1. Cu [Fm-3m], decohesion at a (100) layer of interstitial boron atoms, 1 B per 4 primitive in-plane unit cells (planar density 3.92 × 10¹⁴ cm⁻²), electrically neutral cell, fracture plane between layers initially 1.79 Å apart: RPBE on rescaled r2SCAN geometries (remark: not checked against measurements) change in work of separation per B solute atom vs. the undoped crystal, without surface relaxation -0.47 eV, maximum traction under rigid separation (estimated at the r2SCAN peak-traction opening) 17.7 GPa, relative change in maximum cleavage stress with respect to the pristine crystal, estimated at the separation where the r²SCAN traction peaks -2.8 %